Calculated properties

crystal, case, method, remark, result
O vacancy in a stack of monoclinic HfO₂(010) sandwiched between TiN(001) electrodes, "in monoclinic HfO₂, 4.3 Å from the outermost electrode layer at interface 1, site with 3 Hf nearest neighbours, areal density 9.4×10¹³ cm⁻²", r2SCAN meta-GGA, one site in one model; not checked against measurements, "defect formation energy, EF set by the metal electrode, μ from the total energy of the O₂ molecule 6.23 eV; electrode scavenging energy for this O, substituting an interior N that is pushed to or towards the interface, negative if favorable 6.32 eV; energy to transfer this site's O onto an already vacant N site of the electrode (negative if energetically favourable) 1.66 eV; reaction energy for moving this site's oxygen atom to the nearer interface (negative = exothermic) 0.11 eV"
interstitial-type O defect in an electrode/dielectric/electrode stack of TiN(001) and amorphous ZrO₂ with 5.2 more O per square nanometre, "distance to the outermost electrode plane 1.9 Å, interface 1, sheet density 8.6×10¹³ cm⁻²", HSE06 hybrid DFT, one site in one model; not checked against measurements, "defect formation energy, EF set by the metal electrode, μ from the total energy of the O₂ molecule -1.13 eV"